{"formula": "tetragonal In₂Rh", "sg": "P4/mmm", "case": "point defect Co_Rh, 1 out of 8", "xc": "r2SCAN+rVV10", "substitution energy E_sub [eV]": 1.40}
{"formula": "hexagonal Pt₂YMgP₂", "sg": "P6₃/mmc", "case": "point defect Lu_Y, 1 out of 6", "xc": "optB88-vdW", "remark": "doubtful: it includes the strain energy of another functional's geometry", "substitution energy E_sub [eV]": 0.46}
{"formula": "4H-niobium diselenide", "sg": "P-6m2", "case": "point defect Br_Se (site 1 of 4), 1 out of 24", "xc": "TM", "remark": "doubtful: it includes the strain energy of another functional's geometry", "substitution energy E_sub [eV]": -0.58}
{"formula": "monoclinic ordered Sn₀.₂Si₀.₈C", "sg": "Cm", "case": "point defect Al_Si (site 1 of 4), 1 out of 12", "xc": "PBEsol", "substitution energy E_sub [eV]": 1.41}
{"formula": "orthorhombic V₃C", "sg": "Cmcm", "case": "point defect Si_C, 1 out of 6", "xc": "r2SCAN+rVV10", "substitution energy E_sub [eV]": 1.32}
{"formula": "6H-barium titanate", "case": "point defect Se_O (site 1 of 2), 1 out of 18", "xc": "SevenNet-l3i5 (machine-learned potential)", "substitution energy E_sub [eV]": 4.27}
{"formula": "hexagonal AuPdO₂", "sg": "P6₃/mmc", "case": "point defect Cu_Au, 1 out of 8", "xc": "HSE06", "substitution energy E_sub [eV]": -0.76}
{"formula": "monoclinic Al₄Mo", "sg": "Cm", "case": "point defect Pt_Mo (10-fold site), 1 out of 6", "xc": "MS-B86bl", "remark": "doubtful: it includes the strain energy of another functional's geometry", "substitution energy E_sub [eV]": -1.06}
{"formula": "ScMnFe4", "sg": "F-43m", "case": "Os substituting for Fe, 1 in 16", "xc": "LDA", "remark": "doubtful: it includes the strain energy of another functional's geometry", "substitution energy E_sub [eV]": -0.93}
{"formula": "cubic Te (tellurium)", "sg": "Pm-3m", "case": "point defect Sb_Te, 1 out of 64", "xc": "SOGGA", "remark": "doubtful", "substitution energy E_sub [eV]": -0.12}
{"formula": "In2Ga2P3Sb", "sg": "P3m1", "case": "Ge substituting for P (site 1 of 3), 1 in 12", "xc": "r2SCAN+SOC", "remark": "doubtful", "substitution energy E_sub [eV]": 1.17}
{"formula": "tetragonal InRhIrZr", "sg": "I-4m2", "case": "point defect Co_Ir, 1 out of 8", "xc": "PBEsol", "substitution energy E_sub [eV]": 0.90}
{"formula": "rhombohedral ZnCo₃C", "sg": "R-3m", "case": "point defect Mg_Zn, 1 out of 7", "xc": "PBEsol", "substitution energy E_sub [eV]": -0.22}
{"formula": "tetragonal CdCu₂GeTe₄", "sg": "I-42m", "case": "point defect Lu_Cd, 1 out of 4", "xc": "MS-B86bl", "remark": "doubtful: it includes the strain energy of another functional's geometry", "substitution energy E_sub [eV]": -0.94}
{"formula": "scheelite-type BaMoO4", "sg": "I41/a", "case": "W substituting for Mo, 1 in 4", "xc": "r2SCAN+rVV10", "remark": "doubtful: it includes the strain energy of another functional's geometry", "substitution energy E_sub [eV]": -0.27}
{"formula": "tetragonal ScSrSb", "sg": "P4/nmm", "case": "point defect Hf_Sc, 1 out of 8", "xc": "r2SCAN", "substitution energy E_sub [eV]": 0.80}